Simulation summary

With hybrid DFT (HSE06), we obtain for TlScSe2 (R-3m) a hole Fermi surface complexity factor (HSE06) of 1.3, a smallest eigenvalue of the HSE06 hole effective mass tensor of 0.12 m₀, a largest principal hole effective mass (HSE06) of 0.45 m₀, a minimum vertical separation between the two highest valence bands near the VBM (HSE06) of 0.99 eV, an assured N_v*K* for holes (HSE06) of 1.3 and an assured valence-band density of states effective mass at the HSE06 level of 0.28 m₀.

Calculations on Ca2ScTaO6(101) surface (P-1) with DFT (r2SCAN) yield a specific surface energy of 1.37 J/m².

With DFT (r2SCAN), we obtain for Zr4S5(001) surface (C2/m) a workfunction of 4.03 eV.

With DFT (r2SCAN), we obtain for LuFeCoSi2 (I-4m2) a shear modulus of 107 GPa and a Young's modulus of 265 GPa.

With DFT (r2SCAN), we obtain for MoTcSi (Pnma) a bulk modulus K of 247 GPa.

With DFT (r2SCAN), we obtain for ZrB12 (Fm-3m) a calculated band gap of 0.00 eV. Experiment gives it a band gap of 0 eV (a metal, no gap).

With DFT (r2SCAN), we obtain for Gd5Ru2O12 (C2/m) a r2SCAN BTE mean free path Λ_50 at 50% thermal conductivity accumulation at room temperature of 74.5 nm, a four-phonon contribution to the total scattering rate of heat-carrying phonons at room temperature (BTE, r2SCAN) of 3.0 % and an increase in κ_L from natural abundance to isotopically pure at room temperature in r2SCAN of 1.7 %.

With DFT (r2SCAN), we obtain for Ti4VN5 (I4/m) a maximum atomic magnetic moment μ_max of 1.43 Bohr magnetons, a volume magnetization μ_0M of 0.00 T, an absolute spin polarisation at the Fermi level of 0.00 % and a FM stabilisation energy against the most favourable competing order of -69 meV per magnetic atom.

With hybrid DFT (HSE06), we obtain for RuAs4 (C2/c) a calculated E_g^dir of 1.27 eV.

With r²SCAN+rVV10, we obtain for CsLiZn2Te3(112) surface (P42/mmc) a specific surface energy of 0.26 J/m².

Calculations on Sr2Pd2Al (Immm) with r²SCAN, for the best-conducting or the mean polarisation yield a lowest plasmon energy ħω_p (highest-conductivity or averaged polarization) of 7.37 eV.

Calculations on Au2TeI6 (C2/c) with HSE06 with spin-orbit coupling where it matters, averaged at 300 K, over all directions yield a HSE06 mean hole effective mass m_h* of 1.87 m₀.

Calculations on LiCa4GaAs4 (P21) with hybrid DFT (HSE06) yield an atomic volume of 24.2 Å3/atom.

Calculations on Ge4TeO11 (P-1) (temperature: 300) with Boltzmann equation in r²SCAN yield a directionally averaged lattice thermal conductivity κ_L at room temperature from the r2SCAN phonon BTE of 12.75 W/m·K, a r2SCAN phonon thermal conductivity κ_ph in the direction of poorest heat conduction at room temperature of 10.5 W/m·K, a ratio of maximum to minimum directional lattice thermal conductivity at room temperature from the Boltzmann transport equation with the r2SCAN functional of 1.44, a mean ratio of phonon line width to phonon frequency at room temperature (DFT-BTE, r2SCAN) of 1.08 % and a proportion of κ_L due to wave-like phonon tunnelling at room temperature (Boltzmann equation, r2SCAN) of 4.87 %.

Calculations on ScGaTi2NbSbO12(010) surface (Cm) with DFT (r2SCAN) yield an E_vac − E_VBM of 7.97 eV.

Calculations on Sc3HfTe4(10-11) surface (P-3m1) with DFT (r2SCAN) yield a specific surface energy of 0.47 J/m².